crystal & symmetry & case & method & remark & result \\
\hline
Mn$_{4}$CoPtNi$_{4}$ & P4/m & +2% biaxial strain in the (001) plane & HSE06 & not the ground state & calculated band gap 0.00 eV \\
Al₂LuYO₆ & P3̄m1 & +2% uniaxial strain along [1-100] & PBEsol & - & volume per atom 11.6 Å³/atom \\